First-principles data

When the (001) surface of Ca2Sn (dicalcium stannide) (space group Pnma) (9.6 Å thick film) is calculated with DFT (PBE), the surface energy σ is 0.9 J/m².
When the (010) surface of ordered In0.2Ga0.6Al0.2As (space group Cm) (6.2 Å thick film) is calculated with PET-OMAD-S (machine-learned potential), the surface energy σ is 0.7 J/m².
When the (11-20) surface of hexagonal yttrium disilicide (10.2 Å thick film) is calculated with PET-MAD-S 1.6 (machine-learned potential), the surface energy σ is 0.7 J/m².
We ran DFT (PBEsol) on the (100) surface of ordered Ga0.2Al0.8P (space group I-4) (17.4 Å thick film) (remark: doubtful: it includes the strain energy of another functional's geometry) and found that its surface energy σ is 1.6 J/m².
We ran r2SCAN meta-GGA on the (100) surface of TiAl (titanium aluminide) (space group P4/nmm) (7.0 Å thick film) and found that its surface energy σ is 1.8 J/m².
When the (100) surface of PtF4 (platinum tetrafluoride) (space group Fdd2) (13.9 Å thick film) is calculated with DFT (PBEsol), the surface energy σ is 0.7 J/m².
We ran EAM (force field) on the (110) surface of AgCuAl2 (space group P4mm) (4.0 Å thick film) and found that its surface energy σ is 1.2 J/m².
When the (010) surface of BaGa2As2 (space group P21/c) (19.7 Å film) is calculated with PBE+D4 (remark: doubtful: it includes the strain energy of another functional's geometry), the surface energy σ is 1.0 J/m².
When the (001) surface of tetragonal Cs2AgF4 (14.8 Å thick film) is calculated with PET-MAD-S 1.6 (machine-learned potential), the surface energy σ is 0.1 J/m².
We ran DFT-LDA on the (101) surface of TlGaTe2 (space group I4/mcm) (5.3 Å film) (remark: doubtful: it includes the strain energy of another functional's geometry) and found that its surface energy σ is 0.3 J/m².
When the (110) surface of zinc-blende cadmium sulfide (space group F-43m) (6.3 Å thick film) is calculated with DFT-LDA (remark: doubtful: it includes the strain energy of another functional's geometry), the surface energy σ is 0.5 J/m².
When the (010) surface of BiSeI (bismuth selenoiodide) (space group Pnma) (8.4 Å thick film) is calculated with DFT (PBEsol) (remark: doubtful: it includes the strain energy of another functional's geometry), the surface energy σ is 0.3 J/m².